Computed values

Task: estimate the r2SCAN+rVV10 on r2SCAN geometries result for the recoil ejection of F from the surface of hydroxylated monoclinic HfO2(-111), with 2.3 terminal OH and 2.3 bridging OH per nm², then modified (OH replaced by F: 3.1 per nm²) (kick along the outward normal to the F atom, which has 2 F-Hf bonds to the surface and lies 1.11 Å below the highest atom, 1.31 nm² cell at 0 K) (remark: not checked against measurements).
Answer: unrelaxed removal energy of neutral F (all atoms fixed) 7.51 eV